Calculated properties

| Compound | Symmetry | Theory | Result |
|---|---|---|---|
| LuPt₂Al | Fm3̄m | r²SCAN+SOC | volume 17.1 Å^3/atom |
| Sc2ZrCo3 | P4/mmm | MACE-MPA-0 (machine-learned potential) | lowest ω_opt(Γ) (< 0 if imaginary) 83.65 1/cm |